Calculated properties

compound & space group & case & functional & remark & result & measured \\
\hline
Pb$_{2}$SrO$_{2}$Cl$_{2}$ & #12 & - & r²SCAN+rVV10 & - & lattice parameter along the a axis 13.24 Å; lattice constant b 3.885 Å; cell length c 8.109 Å; ρ 6.008 g/cm³; mean nearest-neighbour (NN) spacing 2.469 Å; mean nearest-neighbour (NN) distance of chlorine for a coordination number of 2 2.872 Å & - \\
Ta$_{2}$ScYO$_{8}$ & #5 & N$_{\mathrm{O}}$ center (site 4 of 4), 1 in 16 & r²SCAN & - & lattice parameter along the a axis 6.925 Å; lattice constant b 10.81 Å; cell length c 5.016 Å; avg. dopant–NN distance 1.950 Å; per-atom volume change ΔV/V$_{0}$ 0.944 % & - \\
βII-MnLi$_{2}$SiO$_{4}$ & - & Bi$_{\mathrm{Mn}}$ center, 1 in 4 & r²SCAN & - & lattice parameter along the a axis 6.420 Å; lattice constant b 5.369 Å; cell length c 5.059 Å; avg. dopant–NN distance (4 neighbors) 2.422 Å; per-atom volume change ΔV/V$_{0}$ 4.527 % & - \\
Co$_{3}$Ta & #139 & - & GGA-PBEsol & - & lattice parameter along the a axis 3.600 Å; cell length c 7.265 Å; ρ 12.62 g/cm³; mean nearest-neighbour (NN) spacing 2.545 Å; mean nearest-neighbour (NN) distance of tantalum for a coordination number of 12 2.553 Å & Co3Ta (α, Cu3Au type, Pm-3m): density 12.25 g/cm³ (X-ray density, metastable phase, X-ray diffraction) \\
ZrHfS$_{3}$Te & #164 & - & r²SCAN+D3(BJ) & - & lattice parameter along the a axis 3.717 Å; cell length c 24.58 Å & - \\
Fe$_{9}$Mn$_{7}$ & #221 & - & GGA-PBEsol & - & lattice parameter along the a axis 5.550 Å & - \\
Cu3Au-type Ir$_{3}$V & - & Mn$_{\mathrm{Ir}}$ center, 1 in 24 & GGA-PBEsol & - & lattice parameter along the a axis 3.787 Å; avg. dopant–NN distance (12 neighbors) 2.651 Å; per-atom volume change ΔV/V$_{0}$ -0.565 % & - \\
Mg$_{2}$Si & #225 & Lu$_{\mathrm{Mg}}$ center, 1 in 32 & r²SCAN & - & lattice parameter along the a axis 6.353 Å; avg. dopant–NN distance (4 neighbors) 2.757 Å; per-atom volume change ΔV/V$_{0}$ 0.706 % & - \\
Cu$_{2}$Ag$_{3}$Co & #12 & - & GGA-PBEsol & - & lattice parameter along the a axis 8.945 Å; lattice constant b 2.721 Å; cell length c 7.497 Å; ρ 10.11 g/cm³; mean nearest-neighbour (NN) spacing 2.568 Å; conventional unit cell angle β 113.5 ° & - \\
In$_{2}$Cu$_{2}$NiPdZr$_{2}$ & #115 & - & r²SCAN & - & lattice parameter along the a axis 4.514 Å; cell length c 6.461 Å & - \\
NiCu3O6 & Cmmm & N substituting for O (4-fold site), 1 in 18 & r²SCAN & doubtful & lattice parameter along the a axis 6.763 Å; lattice constant b 9.543 Å; cell length c 2.952 Å; avg. dopant–NN distance (2 neighbors) 1.909 Å; per-atom volume change ΔV/V$_{0}$ -2.276 % & - \\
Al$_{2}$Ga$_{3}$As$_{3}$Sb$_{2}$ & #5 & Se$_{\mathrm{As}}$ center (next to 4 Al), 1 in 9 & r²SCAN & - & lattice parameter along the a axis 5.908 Å; lattice constant b 29.18 Å; cell length c 4.166 Å; avg. dopant–NN distance (4 neighbors) 2.588 Å; per-atom volume change ΔV/V$_{0}$ 1.080 % & - \\
La$_{4}$GeAs$_{2}$ & #122 & P$_{\mathrm{As}}$ center, 1 in 8 & r²SCAN & - & lattice parameter along the a axis 9.276 Å; cell length c 9.246 Å; avg. dopant–NN distance (8 neighbors) 3.180 Å; per-atom volume change ΔV/V$_{0}$ -0.475 % & - \\
TiTa2Ru6Al3 & P-3m1 & W substituting for Ta, 25% W & r²SCAN & - & lattice parameter along the a axis 4.320 Å; cell length c 10.57 Å; avg. dopant–NN distance (8 neighbors) 2.620 Å; per-atom volume change ΔV/V$_{0}$ -0.470 % & - \\
SnPt$_{3}$SeS$_{7}$ & #1 & - & r²SCAN+D3(BJ) & - & lattice parameter along the a axis 3.592 Å; lattice constant b 6.212 Å; cell length c 11.40 Å & - \\
Mo$_{3}$Mg$_{2}$O$_{8}$ & #186 & Mn$_{\mathrm{Mg}}$ center (4-fold site), 1 in 4 & r²SCAN & doubtful: the cells may differ in a second way, such as a distortion that only some of them made, so their differences needn't come from the stated change & lattice parameter along the a axis 5.755 Å; cell length c 10.21 Å; avg. dopant–NN distance (4 neighbors) 1.979 Å; per-atom volume change ΔV/V$_{0}$ -1.189 % & - \\
In2SeS & Imm2 & - & r²SCAN+D3(BJ) & - & lattice parameter along the a axis 3.948 Å; lattice constant b 33.40 Å; cell length c 6.824 Å; ρ 5.029 g/cm³; mean nearest-neighbour (NN) spacing 2.554 Å; mean interlayer distance 8.350 Å & - \\
Bi$_{2}$Ca$_{2}$Se$_{5}$ & #164 & As$_{\mathrm{Se}}$ center (next to 3 Bi), 20% As & r²SCAN+D3(BJ) & - & lattice parameter along the a axis 4.136 Å; cell length c 16.50 Å; avg. dopant–NN distance (3 neighbors) 2.788 Å; per-atom volume change ΔV/V$_{0}$ -1.801 % & - \\
Hf2Se3 & P-31c & - & r²SCAN & - & lattice parameter along the a axis 6.475 Å; cell length c 12.56 Å & - \\
spinel ZnSc$_{2}$O$_{4}$ & - & In$_{\mathrm{Sc}}$ center, 1 in 8 & r²SCAN & - & lattice parameter along the a axis 8.752 Å; avg. dopant–NN distance (6 neighbors) 2.171 Å; per-atom volume change ΔV/V$_{0}$ 0.874 % & - \\
CdHgZn2Se4 & P-42m & - & GGA-PBEsol & - & lattice parameter along the a axis 5.835 Å; cell length c 5.934 Å & - \\
Ga4Al2N5P & Cm & S substituting for P, 1 in 6 & r²SCAN & - & lattice parameter along the a axis 12.15 Å; lattice constant b 3.269 Å; cell length c 7.780 Å; avg. dopant–NN distance (4 neighbors) 2.265 Å; per-atom volume change ΔV/V$_{0}$ 0.300 % & - \\
Sn$_{8}$Ge$_{3}$Si$_{5}$ & #6 & Pb$_{\mathrm{Sn}}$ center (site 7 of 8), 1 in 16 & r²SCAN & - & lattice parameter along the a axis 8.606 Å; lattice constant b 4.243 Å; cell length c 12.86 Å; avg. dopant–NN distance (4 neighbors) 2.784 Å; per-atom volume change ΔV/V$_{0}$ 0.526 % & - \\
Sn$_{2}$SbSe$_{4}$ & #43 & - & r²SCAN & - & lattice parameter along the a axis 13.95 Å; lattice constant b 13.97 Å; cell length c 8.221 Å; ρ 5.596 g/cm³; mean nearest-neighbour (NN) spacing 2.776 Å; smallest interatomic separation 2.727 Å & - \\
AlInPSb & #160 & - & r²SCAN & - & lattice parameter along the a axis 4.238 Å; cell length c 42.19 Å; ρ 4.472 g/cm³; mean nearest-neighbour (NN) spacing 2.559 Å; smallest interatomic separation 2.374 Å & - \\
GaIr$_{2}$Mg$_{2}$ & #127 & - & r²SCAN & - & lattice parameter along the a axis 6.329 Å; cell length c 4.179 Å & - \\
cubic Laves phase Pd$_{2}$Ca & - & Na$_{\mathrm{Ca}}$ center, 25% Na & r²SCAN & - & lattice parameter along the a axis 7.641 Å; avg. dopant–NN distance (16 neighbors) 3.194 Å; per-atom volume change ΔV/V$_{0}$ -1.516 % & - \\
corundum-type In$_{2}$O$_{3}$ & - & - & HSE & - & lattice parameter along the a axis 5.492 Å; cell length c 14.56 Å & a = 5.478, c = 14.51 Å (rhombohedral) \\
AlCo$_{5}$NbTi & #123 & Zr$_{\mathrm{Ti}}$ center, 1 in 4 & r²SCAN & - & lattice parameter along the a axis 3.830 Å; cell length c 6.620 Å; avg. dopant–NN distance (12 neighbors) 2.609 Å; per-atom volume change ΔV/V$_{0}$ 1.636 % & - \\
YLi$_{2}$RbCl$_{6}$ & #148 & - & GGA-PBEsol & - & lattice parameter along the a axis 6.489 Å; cell length c 23.37 Å & - \\
Al$_{2}$GaAs$_{3}$ & #156 & - & r²SCAN & - & lattice parameter along the a axis 4.014 Å; cell length c 9.819 Å & - \\
Y$_{8}$C$_{4}$Bi & #12 & - & r²SCAN & - & lattice parameter along the a axis 17.54 Å; lattice constant b 3.644 Å; cell length c 11.95 Å & - \\